Simulation summary

formula	case	method	remark	H − H(separated reactants) at 298 K [kJ mol⁻¹]
intermediate in the gas-phase exchange of ligands between NiCl2 and AlH3 to give NiHCl and AlH2Cl	multiplicity = 3, bonds present: both old and new	PW6B95-D3(BJ)//ωB97X-D3(BJ)	not checked against measurements	-181.5
intermediate of the gas-phase ligand exchange Nb((CH3)3CN)(N(CH3)2)3 + BH3 → NbH((CH3)3CN)(N(CH3)2)2 + BH2N(CH3)2	2S+1 = 1, both reactant-side and product-side bonds present	r2SCAN-D4//ωB97X-D3(BJ)	not checked against measurements	-198.0
the reactant complex of the gas-phase reaction Ru(dmbd)(CO)2 + C6H5OH → RuH(OC6H5)(dmbd)(CO)2	singlet; second reactant: a molecular model of a phenolic hydroxyl; surface modeled: an oxidised carbon mask, or a resist; dmbd: 2,3-dimethylbutadiene	PBE0-D3(BJ)//ωB97X-D3(BJ)	not checked against measurements	-69.9
intermediate of the gas-phase ligand exchange RuCp2 + Al(CH3)3 → Ru(CH3)Cp + Al(CH3)2Cp	2S+1 = 1, both reactant-side and product-side bonds present	r2SCAN-D4//ωB97X-D3(BJ)	not checked against measurements	112.6
reactant-complex minimum on the gas-phase potential energy surface for the protolysis Al(CH3)2Cl + HN(CH3)2 → Al(N(CH3)2)(CH3)2 + HCl	in the singlet electronic state	ωB97M-V//ωB97X-D3(BJ)	not checked against measurements	-134.8
an intermediate of the gas-phase ligand exchange MoO2Cl2 + Al(N(CH3)2)3 → MoO2(N(CH3)2)Cl + Al(N(CH3)2)2Cl	singlet, with both the old and the new bonds	PBE0-D3(BJ)//ωB97X-D3(BJ)	not checked against measurements	-136.7
reactant complex of the gas-phase protolysis Al(CH3CH(CH3)O)(CH3)2 + HCOOH → Al(CH3CH(CH3)O)(HCOO)(CH3) + CH4	in the singlet electronic state	PW6B95-D3(BJ)//ωB97X-D3(BJ)	not checked against measurements	-72.1
reactant complex of the gas-phase reaction MoH2Cp2 + Si(NH2)3 → MoHCp2 + SiH(NH2)3	doublet; second reactant: a molecular model of a K centre, which is a threefold Si with an unpaired electron; surface modeled: silicon nitride	ωB97M-V//ωB97X-D3(BJ)	not checked against measurements	-117.7